MgPb2Se2Te (space group P-3m1), +2.4% uniaxial deformation along [0001], cell otherwise fixed by LDA => calculated VBM–CBM gap 0.3 eV
Ba2BiTaO6 (space group R-3), -2% uniaxial strain along [1-100] by PBE (remark: doubtful: the cells may differ in a second way, such as a distortion that only some of them made, so their differences needn't come from the stated change) => average electron effective mass 0.50 m_e
LiAu3 (space group I4/mmm), +2.25% biaxial strain in the (001) plane by PBEsol => electronic DOS in a window of about ±0.2 eV centered on the Fermi energy 0.273 states/eV per atom, ⟨vF⟩ 9.986 10⁵ m/s
AsINb (space group Cm), -4.5% uniaxial deformation along [100], cell otherwise fixed by PET-OMat-S (machine-learned potential) => strain energy 13.33 meV/atom, uniaxial normal stress (compression negative) -3.508 GPa
Mg3O7Ti2 (space group Cmc21) by rigid-ion Morse (force field) => average volume per atom 10 Å³ per atom
B2 CdNd, +2% equibiaxial strain in (110), other strain components zero by SevenNet-l3i5 (machine-learned potential) => strain energy 7.901 meV/atom, ⟨σ∥⟩ (tension positive) 2.088 GPa
Bi2GeTe4, isolated sheet, biaxial strain ε∥ = +6% by revPBE (remark: doubtful) => electron work function 4.8 eV
Al2AsP (space group R-3m) by GFN1-xTB (tight binding) => Hill-averaged shear modulus GH 38.04 GPa, Young's modulus (Voigt–Reuss–Hill average) 99.81 GPa, C11 140.0 GPa, C12 61.05 GPa, C13 68.63 GPa, C33 120.3 GPa